Simulation summary

Compound & Symmetry & Case & Functional & Remark & Surface energy [J/m^2] \\
\hline
C15b Ni$_5$Zr & - & (111) facet & r²SCAN & - & 2.32 \\
CdO$_3$V & #62 & (100) facet & r²SCAN & - & 0.77 \\
C$_2$LuNi & #8 & (110) facet, without spin polarization & r²SCAN & - & 1.62 \\
Au$_5$Ba & #191 & (11$\bar{2}$1) facet & r²SCAN & - & 0.70 \\
N$_2$PrTi & #166 & (10$\bar{1}$4) facet & r²SCAN & - & 0.74 \\
Ga$_3$OsY$_2$ & #194 & (10$\bar{1}$0) facet & r²SCAN & - & 1.32 \\
GaO & #44 & (001) facet & r²SCAN & may be polar & 1.12 \\
Ir$_5$Mn$_3$ & #65 & (110) facet & r²SCAN & - & 2.57 \\
PtV$_5$ & #12 & (310) facet & r²SCAN & - & 2.78 \\
orthorhombic CaO$_3$Sn & - & (101) facet & r²SCAN & - & 1.44 \\
CaGePt & #198 & (211) facet & r²SCAN & - & 1.06 \\
Al$_2$Bi$_2$Ho$_5$ & #64 & (100) facet & r²SCAN+rVV10 & - & 0.82 \\
CF$_4$ & #15 & (10$\bar{1}$) facet & r²SCAN+D4 & - & 0.06 \\
CaGe$_2$Pt$_4$ & #136 & (221) facet & r²SCAN & - & 1.22 \\
CeCrN2 & Pnma, no. 62 & (110) surface & PBEsol & - & 1.64 \\
NdCdIn2 & P4/mmm & (100) surface & r²SCAN & - & 0.92 \\